Simulation summary

compound	space group	functional	mean density of states in a window of roughly ±0.4 eV centred on E_F [states/eV per atom]	E_mix (ref. Pd5Au and Pd5Ag, both P4/mmm) [meV per atom]
Pd10AgAu	P4/mmm	DFT (PBEsol)	1.429	-4.135